Simulation summary

We ran HSE06 on AuAl8 (I4/mmm) (+1.5% biaxial strain parallel to (100)) and found that its calculated E_gap is 0.00 eV.
When Ge2Sn4Se5Te (P3m1) is calculated with HSE06, the calculated E_gap is 0.51 eV.
In the lab, unstrained GeSe2 (amorphous) shows an optical gap of 2.18 eV (298 K, Tauc gap). We ran DD-r2SCANH on GeSe2 (I-42d) (+0.8% biaxial strain parallel to (001)) and found that its calculated E_gap is 2.98 eV.
We ran GAM on Cd2HgS3 (Imm2) and found that its calculated E_gap is 0.75 eV.
We ran HSE06@PBE on Pb2ZrSnO6 (Pm) (+0.75% biaxial strain parallel to (001)) and found that its calculated E_gap is 3.64 eV.
We ran HISS on C4H10 (P21/c) (at 3 GPa) and found that its calculated E_gap is 9.76 eV.
When Ti3SnO (Pm-3m) is calculated with HSE06, the calculated E_gap is 0.00 eV.
When MnRhAs (P-62m) (spins up-up-down) is calculated with PBEsol+SOC, the calculated E_gap is 0.00 eV.